Simulation summary

LAK on r2SCAN geometries gives an In atom (bonded to 5 O; 2.51 Å from the defect) at interstitial H (charge +1; as a hydroxyl; nearest metals In at 2.5 Å, In at 2.5 Å, In at 2.7 Å, In at 2.8 Å and In at 2.9 Å) in amorphous In2O3 (remark: such values missed their lab check, which had only other elements; a learned potential made the glass) a quadrupole coupling C_Q of ¹¹⁵In of 170 MHz.
LAK on r2SCAN geometries gives an In atom (bonded to 5 O; 3.51 Å from the defect) at interstitial H (charge -1; as a hydroxyl; nearest metals In at 2.5 Å, In at 2.5 Å, In at 2.7 Å, Zn at 2.8 Å and Zn at 2.8 Å) in amorphous InGaZnO4 generated with a cooling rate of 3 K/ps (remark: such values missed their lab check, which had only other elements; a learned potential made the glass; it may ionize in a larger cell; metals trap two of the electrons, and in HSE06 such forms are almost never as stable as charge +1; includes a lasting rearrangement of the glass; the sign means little, as η is near 1) a quadrupole coupling C_Q of ¹¹⁵In of 297 MHz.
LAK on r2SCAN geometries gives an In atom (bonded to 5 O; 3.49 Å from the defect) at an O vacancy holding one H (charge -1; as H on metal; the missing O was bonded to 2 Ga and 1 Zn; nearest metals Ga at 1.7 Å, Ga at 1.9 Å, Zn at 2.4 Å, Ga at 2.6 Å and Ga at 3.7 Å) in amorphous 2:1:1 indium-gallium-zinc oxide (remark: such values missed their lab check, which had only other elements; a learned potential made the glass; the structure isn't a minimum in HSE06; metals trap two of the electrons, and in HSE06 such forms are almost never as stable as charge +1) a quadrupole coupling C_Q of ¹¹⁵In of -331 MHz.
HSE06 on r2SCAN geometries gives an In atom (bonded to 6 O; 2.71 Å from the defect) at an O vacancy holding one H (charge -1; as H on metal; the missing O was bonded to 1 In and 2 Ga; nearest metals Ga at 1.7 Å, Ga at 1.9 Å, In at 2.0 Å, In at 3.2 Å and Ga at 3.2 Å) in amorphous indium-gallium oxide (3:1 In:Ga) (remark: such values missed their lab check, which had only other elements; a learned potential made the glass; it may ionize in a larger cell; metals trap two of the electrons, and in HSE06 such forms are almost never as stable as charge +1) a quadrupole coupling C_Q of ¹¹⁵In of -211 MHz.